Calculated properties

According to GAM, MgZn2Al2 (I4/mmm) has a DOS near EF (about ±0.4 eV) of 0.317 states/eV per atom. According to PBEsol+SOC, L12 FePd3 has a DOS near EF (about ±0.4 eV) of 1.038 states/eV per atom, a largest atomic spin magnetic moment of 3.247 μ_B and a maximum absolute local orbital moment of 0.073 μ_B. Measurements on it find an ordered moment of 2.73 μB (AuCu3 type, for Fe, literature value, atomic order possibly incomplete). At the GGA-PBEsol level, a hafnium-on-yttrium substitution (Hf_Y) (site 1 of 2) in YSi3 (I4/mmm) (Hf doping level: 12.5%) shows a DOS near EF (about ±0.4 eV) of 0.381 states/eV per atom. At the r²SCAN+D3(BJ) level, Cu3Si (C2/m) shows a DOS near EF (about ±0.4 eV) of 0.278 states/eV per atom. According to r²SCAN, Mg2Ir2Li3Zn (C222) has a DOS near EF (about ±0.4 eV) of 0.358 states/eV per atom. According to GGA-PBEsol, Pt substituting for Cu in Au3Cu2 (I4/mmm) (1 in 10) has a DOS near EF (about ±0.4 eV) of 0.281 states/eV per atom. According to GGA-PBEsol, a tantalum-on-scandium substitution (Ta_Sc) (next to 2 C and 1 N) in Sc4CNSe2 (P2/m) (1 of 16 replaced) has a DOS near EF (about ±0.4 eV) of 0.304 states/eV per atom. At the GGA-PBEsol level, Ta17RuC9 (R3m) shows a DOS near EF (about ±0.4 eV) of 0.346 states/eV per atom. According to HSE12, Ni substituting for Ti in MgTi2O4 (Fd-3m) (12.5% Ni) has a DOS near EF (about ±0.4 eV) of 0.062 states/eV per atom, a spin polarization ratio near the Fermi energy of 100 %, a total spin magnetic moment of the cell of 4 μ_B and a largest atomic spin magnetic moment of 1.757 μ_B. According to HSEsol, W substituting for Sc (3-fold site) in Sc3C2Sb (P63/mmc) (1 in 18) (remark: doubtful: the cells may differ in a second way, such as a distortion that only some of them made, so their differences needn't come from the stated change) has a DOS near EF (about ±0.4 eV) of 0.238 states/eV per atom. At the r²SCAN+SOC level, a rhodium-on-silver substitution (Rh_Ag) in L12 Pt3Ag (Pm-3m) (1 of 8 replaced) shows a DOS near EF (about ±0.4 eV) of 0.944 states/eV per atom. At the HSE level, a neutral La vacancy (site 2 of 2) in La3Ag3Zn8 (C2/m) (28-atom cell) shows a DOS near EF (about ±0.4 eV) of 0.465 states/eV per atom. At the MS-PBEl level, Pt2In3 (P-3m1) shows a DOS near EF (about ±0.4 eV) of 0.238 states/eV per atom. According to r²SCAN+SOC, a phosphorus-on-tellurium substitution (P_Te) (site 1 of 2) in In4BiTe3 (I4/mmm) (1 of 12 replaced) has a DOS near EF (about ±0.4 eV) of 0.340 states/eV per atom. At the N12 level, a neutral tantalum-on-rhodium antisite defect (Ta_Rh) in Ta3V3Rh2 (R32) (supercell size: 32 atoms) shows a DOS near EF (about ±0.4 eV) of 0.946 states/eV per atom. According to EV93, a palladium-on-vanadium substitution (Pd_V) in B2 VRu (Pm-3m) (Pd doping level: 6.25%) has a DOS near EF (about ±0.4 eV) of 1.233 states/eV per atom. At the r²SCAN level, a neutral vacant germanium site (Va_Ge) in W3MoGe2Si6 (C2/m) (supercell size: 36 atoms) shows a DOS near EF (about ±0.4 eV) of 0.289 states/eV per atom. According to vdW-DF2, a nickel-on-rhodium substitution (Ni_Rh) in MnRhSi (Pnma) (Ni doping level: 12.5%) has a DOS near EF (about ±0.4 eV) of 0.665 states/eV per atom, a spin polarization ratio near the Fermi energy of -21.73 %, a total spin magnetic moment of the cell of 23.96 μ_B and a largest atomic spin magnetic moment of 3.041 μ_B. According to GGA-PBEsol, La2AsTe (Pmmn) has a DOS near EF (about ±0.4 eV) of 0.438 states/eV per atom, a Hill-averaged shear modulus GH of 35.11 GPa, a polycrystalline Young's modulus (Hill) of 89.48 GPa, a ν (Hill average) of 0.274, a longitudinal wave velocity of the polycrystalline aggregate of 4.159 km/s and an isotropic aggregate VS of 2.320 km/s. According to r²SCAN, S substituting for Se in Y3Se2 (P-3m1) (1 in 14) has a DOS near EF (about ±0.4 eV) of 0.673 states/eV per atom. At the HSE level, a lead-on-bismuth substitution (Pb_Bi) in La4BiAsSe2 (P2/m) (Pb doping level: 25%) shows a DOS near EF (about ±0.4 eV) of 0.335 states/eV per atom. At the GGA-PBEsol level, a neutral calcium-on-palladium antisite defect (Ca_Pd) in Ca2Pd3Si (R-3m) (supercell size: 24 atoms) shows a DOS near EF (about ±0.4 eV) of 0.419 states/eV per atom. According to r²SCAN, a neutral nickel-on-platinum antisite defect (Ni_Pt) (site 1 of 2) in FePt3Ni12 (I4/mmm) (supercell size: 32 atoms) has a DOS near EF (about ±0.4 eV) of 0.986 states/eV per atom, a spin polarization ratio near the Fermi energy of -69.00 %, a total spin magnetic moment of the cell of 27.69 μ_B and a largest atomic spin magnetic moment of 3.254 μ_B. According to r²SCAN+SOC, a zinc-on-tin substitution (Zn_Sn) (site 2 of 3) in La4GaSn3 (Pmm2) (1 of 12 replaced) has a DOS near EF (about ±0.4 eV) of 0.835 states/eV per atom.